First-principles data

* zinc-blende GaAs (space group F-43m), Re on Ga's site, in its lowest form at each charge: DFT (r2SCAN) charge-state +1 relaxation volume, Fermi level pinned to the valence band edge 1.9 Å3, trace of the relaxation volume tensor for q = +1, E<sub>F</sub> at the CBM 19.6 Å3, strain derivative of the defect formation energy, dE_f/dε, for biaxial tension in the (001) plane, q = +1, E<sub>F</sub> at the VBM -10 meV/%, strain sensitivity of the charged-state formation energy at the VBM, q = +1, uniaxial tensile stress along [110], signed per unit tensile strain -5 meV/%
* diamond cubic Si (space group Fd-3m), Au on Si's site next to B on Si's site, in its lowest form at each charge: hybrid DFT (HSE06) (remark: the spin is unsure) defect relaxation volume for q = 0 -15.7 Å3, lowest (most negative or least positive) strain derivative of the formation energy among defect orientations, (001) biaxial tension, q = 0 41 meV/%, maximum dE_f/dε over defect orientations for biaxial tensile strain in the (001) plane, charge state 0 281 meV/%, lowest slope of formation energy vs. tensile strain among defect orientations, uniaxial stress along [110], charge 0 -10 meV/%, strain sensitivity of the defect formation energy under [110] uniaxial tensile stress, signed maximum over orientations (q = 0) 141 meV/%
* wurtzite GaN (space group P63mc), Sc on Ga's site next to a vacancy of Ga, in its lowest form at each charge: hybrid DFT (HSE06) (remark: the spin is unsure; not checked against measurements) defect relaxation volume for q = 0 9.1 Å3, slope of the defect formation energy versus biaxial strain in the (001) plane (tensile positive) for charge state 0 -222 meV/%, lowest slope of formation energy vs. tensile strain among defect orientations, uniaxial stress along [100], charge 0 -77 meV/%, strain sensitivity of the defect formation energy under [100] uniaxial tensile stress, signed maximum over orientations (q = 0) -75 meV/%
* gallium phosphide GaP, (Cd<sub>Ga</sub>–S<sub>P</sub>) defect complex, minimum-energy configuration at every charge state: DFT (r2SCAN) (remark: not checked against measurements) defect relaxation volume for q = 0 9.5 Å3, slope of the defect formation energy versus biaxial strain in the (001) plane (tensile positive) for charge state 0 -59 meV/%, lowest slope of formation energy vs. tensile strain among defect orientations, uniaxial stress along [110], charge 0 -33 meV/%, strain sensitivity of the defect formation energy under [110] uniaxial tensile stress, signed maximum over orientations (q = 0) -26 meV/%
* θ-Al<sub>2</sub>O<sub>3</sub> (space group C2/m, No. 12), (F<sub>O</sub>–Mg<sub>Al</sub>) defect complex, minimum-energy configuration at every charge state: DFT (r2SCAN) (remark: not checked against measurements) defect relaxation volume for q = 0 5.4 Å3, slope of the defect formation energy versus biaxial strain in the (001) plane (tensile positive) for charge state 0 -121 meV/%, slope of defect formation energy vs. axial tensile strain, uniaxial stress in the [100] direction, q = 0 -24 meV/%